First-principles data

tetragonal cadmium mercury selenide (Cd₃Hg₂Se₅) (I-4m2) by DFT (PBEsol) (remark: without LO-TO splitting) => top optical phonon 188 cm-1
hexagonal Pb₂CGe (P6₃mc) by hybrid DFT (HSE06) (remark: without LO-TO splitting) => top optical phonon 480 cm-1
orthorhombic intermetallic WMoIrCo (Pmmm), +1.2% (001) biaxial strain by hybrid DFT (HSE06) (remark: without LO-TO splitting) => top optical phonon 228 cm-1
orthorhombic InAlAsP (P222₁) by PET-MAD-S 1.6 (machine-learned potential) (remark: without LO-TO splitting) => top optical phonon 386 cm-1
trigonal cadmium zinc telluride (Cd₂ZnTe₃) (P3m1) by DFT (PBEsol) (remark: without LO-TO splitting) => top optical phonon 180 cm-1
monoclinic copper nickel oxide (CuNiO₂) (C2/m), +1% (001) biaxial strain by PET-OMat-S (machine-learned potential) (remark: without LO-TO splitting) => top optical phonon 532 cm-1
Na2AuBi (Cmcm) by DFT (r2SCAN) (remark: without LO-TO splitting) => top optical phonon 186 cm-1
tetragonal lithium zinc gallium oxide (LiZn₂GaO₄) (I-42m) by PET-MAD-S 1.6 (machine-learned potential) (remark: without LO-TO splitting) => top optical phonon 642 cm-1
orthorhombic molybdenum sulfide (MoS₃) (Imma), under biaxial strain of +2% in the (001) plane, other dimensions fixed by DFT (PBEsol) (remark: without LO-TO splitting) => top optical phonon 448 cm-1
half-Heusler TiPtGe (F-43m), -1.6% biaxial strain in the (001) plane by DFT (r2SCAN) (remark: without LO-TO splitting) => top optical phonon 258 cm-1
cubic strontium ruthenium hydride (Sr₂RuH₆) (Fm-3m) by r2SCAN+D3(BJ)-ATM (remark: without LO-TO splitting) => top optical phonon 1795 cm-1
tetragonal niobium titanium germanide (NbTiGe) (I4/mmm) by HSE12s (remark: without LO-TO splitting) => top optical phonon 408 cm-1
rhombohedral YAgOS (R-3m) by DFT (LDA) (remark: without LO-TO splitting) => top optical phonon 489 cm-1
TlAlS2 (I4/mcm) by DFT (PBEsol) (remark: without LO-TO splitting) => top optical phonon 492 cm-1
trigonal cesium strontium manganese bromide (Cs₂SrMnBr₆) (P-3m1) by PET-OMat-S (machine-learned potential) (remark: without LO-TO splitting) => top optical phonon 185 cm-1
triclinic In₄S₂Te₃Se (P1), -2% (010) biaxial strain by DFT (r2SCAN) (remark: without LO-TO splitting) => top optical phonon 338 cm-1